Simulation summary

| Compound | Symmetry | Method | Atomic volume [Å³ per atom] |
|---|---|---|---|
| hexagonal NbRuSi | #189 | DFT-r2SCAN | 14.7 |